We ran r²SCAN+rVV10 on K2AuP (space group Cmcm) and found that its electron density of states mass is 0.40 m_e, its effective density of conduction states at 300 K is 6.4e+18 per cm³, its distance to the next conduction band is 0.66 eV, its hole mass is 2.4 m_e, its hole density of states mass is 3.0 m_e and its effective density of valence states at 300 K is 1.3e+20 per cm³.
When BaNi2(AsO4)2 (space group R-3) is calculated with r²SCAN+U, the mean electron mass is 0.44 m_e.
We ran DFT (r2SCAN) on K2Cd3F8 (space group C2/m) and found that its electron density of states mass is 0.61 m_e, its effective density of conduction states at 300 K is 1.2e+19 per cm³, its distance to the next conduction band is 3.30 eV, its hole mass is 7.3 m_e, its hole density of states mass is 7.8 m_e and its effective density of valence states at 300 K is 5.4e+20 per cm³.
When Ca2IrPt3Sn4 (space group P-4m2) is calculated with DFT (r2SCAN), the width of hyperbolic range is 0.00 eV and the mean interband ε2 from 800 to 2500 nm is 36.
We ran DFT (r2SCAN) on ScIr3Al2 (space group P4/mmm) and found that its shear modulus is 90.1 GPa, its Young's modulus is 238 GPa, its Poisson ratio is 0.32, its density is 12.9 g/cm³, its hydrostatic bulk modulus is 221 GPa and its universal anisotropy index is 1.9.
When La2Ir5Cu5 (space group Pmmm) is calculated with DFT (r2SCAN), the colour CIELAB (L*) is 82, the colour CIELAB (a*) is 0.00, the colour CIELAB (b*) is 6 and the colour CIELAB (C*) is 6.
When Sr2PdSn2O8 (space group C2/m) is calculated with DFT (r2SCAN), the electrons per atom (filled shells, Pd 4d) is 7.8, the band centre from the valence band top (filled shells, Pd 4d) is -3.22 eV, the electrons per atom (filled shells, Sn 5s) is 0.7, the band centre from the valence band top (filled shells, Sn 5s) is -5.99 eV, the electrons per atom (filled shells, Sn 5p) is 0.9 and the band centre from the valence band top (filled shells, Sn 5p) is -3.50 eV.
We ran DFT (r2SCAN) on Hf3Co (space group Imm2) and found that its volume is 19 Å³/atom.
When Ce2AcUS8 (space group Pmmm) is calculated with DFT (r2SCAN), the hole mass (along a) is 1.2 m_e, the hole mass (along c) is 1.9 m_e and the hole mass (along b) is 2.5 m_e.
We ran DFT (r2SCAN) on Pt7Ag (space group Fm-3m) and found that its mean Bader basin volume (Pt) is 15.8 Å³ and its mean Bader basin volume (Ag) is 13.1 Å³.
When Fr2SnO3 (space group Cmcm) is calculated with r²SCAN shifted to the HSE06 gap, the refractive index at long wavelengths is 1.87, the electronic permittivity is 3.49, the refractive index at 589 nm is 1.91, the birefringence at long wavelengths is 0.016, the birefringence at 589 nm is 0.018 and the Abbe number is 30.
We ran DFT (r2SCAN) on LaZn2Al3 (space group C2/m) and found that its volume is 19 Å³/atom.